LAK on r2SCAN geometries predicts that an O atom (bonded to 2 In and 1 Ga; 3.10 Å from the defect) at an O vacancy (charge 0; the missing O was bonded to 1 In and 2 Ga; nearest metals In at 1.5 Å, Ga at 1.9 Å, In at 3.2 Å, Ga at 3.2 Å and Ga at 3.4 Å) in amorphous In-Ga mixed oxide with a molar In-to-Ga ratio of 2:1 (remark: such values missed their lab check; a learned potential made the glass; includes a lasting rearrangement of the glass) has a ¹⁷O quadrupolar coupling constant C_Q of 3.89 MHz.

optB86b-vdW on r2SCAN geometries predicts that Sb migration by the vacancy mechanism in Ti3SiC2 in P63/mmc (on Si's site, paired with a vacancy of Si) (remark: the same calculation in r2SCAN missed its lab check; diffusion in real samples may be far faster) has a diffusion activation energy at the equilibrium vacancy concentration, bulk Si reference of 2.97 eV.